DFT (r2SCAN) gives monoclinic Zn3Cu2O4 (Pc) an E_f of -1.22 eV/atom.
DFT (r2SCAN) gives CuGaSi2 (P3m1) an E_f of -0.01 eV/atom.